- Zr6RhAl2 [P-62m], neutral H interstitial defect (H_i), 27-atom host supercell: LDA near-Fermi-level density of states (DOS, window half-width ≈ 0.4 eV) 0.985 states/eV per atom